With PET-OMat-S (machine-learned potential), we obtain for MgPb2ZnS4 (I-4, #82) (remark: doubtful: it relaxed to a cell whose proportions differ from the given one's by over 8%) an E_form of -0.70 eV per atom.
With PET-MAD-S 1.6 (machine-learned potential), we obtain for InBPSb (P2221) (remark: doubtful: it relaxed to a cell whose proportions differ from the given one's by over 8%) an E_form of 0.19 eV per atom.
Calculations on BeCdHgS3 (P3m1, #156) with DFT-PBEsol yield an E_form of -0.50 eV per atom.
Calculations on In2GaAlSb2As2 (Cm, #8) with DFT (LDA) (remark: doubtful: it includes the strain energy of another functional's geometry) yield an E_form of -0.18 eV per atom.
Calculations on PdSn3P4 (I-42m) with DFT-PBEsol yield an E_form of -0.10 eV per atom.
Calculations on Fe3Pt12Cu (P4/mmm, #123) with DFT-HSE06 (remark: not the ground state) yield an E_form of -0.40 eV per atom.
With DFT-PBEsol, we obtain for Sn4N (Cmce, #64) an E_form of 0.24 eV per atom.
Calculations on HfBi2 (Pnma, #62) with DFT-PBEsol yield an E_form of -0.16 eV per atom.
Calculations on Mg4IrPdIn2 (P-6m2, #187) with DFT (LDA) yield an E_form of -0.40 eV per atom.
With r2SCAN+D3(BJ), we obtain for Ta2ReS3Se3 (Cm, #8) an E_form of -0.97 eV per atom.
With DFT-r2SCAN, we obtain for Li2SnP2 (P-3m1) an E_form of -0.38 eV per atom.
Calculations on PbSnCd2Se4 (R3m) with DFT-PBEsol yield an E_form of -0.48 eV per atom.
With vdW-DF, we obtain for BaYCuS3 (Cmcm, #63) (remark: doubtful: it includes the strain energy of another functional's geometry) an E_form of -1.95 eV per atom.
Calculations on CuAl2-type Cr2B with RPA@r2SCAN (remark: doubtful: it includes the strain energy of another functional's geometry) yield an E_form of -0.38 eV per atom.
Calculations on LuAgTeSe (P2/m) with DFT-PBEsol yield an E_form of -0.96 eV per atom.
With WC, we obtain for thortveitite-type Mg2As2O7 (remark: doubtful: it includes the strain energy of another functional's geometry) an E_form of -1.81 eV per atom.
Calculations on Rb2CdSnTe4 (I-42m, #121) with DFT-HSE06 yield an E_form of -0.76 eV per atom.
With DFT-PBEsol, we obtain for TlCrF6 (R-3) an E_form of -2.20 eV per atom.
Calculations on NbPdSi (Imma) with DFT-PBEsol yield an E_form of -0.59 eV per atom.
Calculations on MnNiP (P4/nmm, #129) with DFT-PBEsol yield an E_form of -0.61 eV per atom.
Calculations on Zr3Pt2NiGe3 (P3m1) with DFT-r2SCAN yield an E_form of -1.02 eV per atom.
Calculations on Sn5S3SeTe (R3m, #160) with DFT-r2SCAN yield an E_form of -0.36 eV per atom.
With SevenNet-l3i5 (machine-learned potential), we obtain for Sr2Ir4CuSb3 (P-4m2, #115) an E_form of -0.44 eV per atom.
With AM05, we obtain for ZrNi2Sb (P63/mmc, #194) an E_form of -0.63 eV per atom.